Simulation summary

PBE+D3(BJ) gives Mg₂PCl (R3m) an elastic constant C33 of 33.49 GPa and an elastic constant C44 of 10.96 GPa. PBEsol gives Au2BiGaO4 (P-3m1) an elastic constant C33 of 385.9 GPa, an elastic constant C44 of 19.82 GPa, a Poisson's ratio (Hill average) of 0.389, a longitudinal speed of sound in a polycrystal of 3.828 km/s, a transverse speed of sound in a polycrystal of 1.630 km/s and an elastic Debye temperature of 225.2 K.